First-principles data

Task: estimate the r²SCAN result for Sr2ZnCd3Ge2Si2 in C2 (remark: doubtful: the cell and its end members may not have kept one structure).
Answer: mixing enthalpy with respect to I4mm SrZn$_2$GeSi and I4mm SrCd$_2$GeSi 12.18 meV/atom